Calculated properties

crystal, space group, case, theory, remark, result
AlN, -, "Mg(Al)-Hf(Al) associate, charge 0, atom: Mg with 4 N at 1.99 to 2.07 Å, part of the defect", r2SCAN ΔSCF, "such values missed their lab check, which had only other elements; the frozen core may make Mg's shifts 10 to 20% too large", core-level Mg 2p binding-energy shift (relative to Mg on Al's site at charge -1) 0.59 eV; initial-state part of the Mg 2p shift (relative to Mg on Al's site at charge -1) 0.61 eV; final-state (screening) part of the Mg 2p shift (relative to Mg on Al's site at charge -1) -0.02 eV
cubic Sc2O3, Ia-3, "Mg on Sc's site next to a vacancy of O, charge -1, on the Sc site with 6 O at 2.12 Å, atom: Mg with 5 O at 2.08 to 2.13 Å, part of the defect", HSE06 ΔSCF on r2SCAN geometries, "such values missed their lab check, which had only other elements; the frozen core may make Mg's shifts 10 to 20% too large", core-level Mg 2p binding-energy shift (relative to Mg on Sc's site at charge -1) -0.36 eV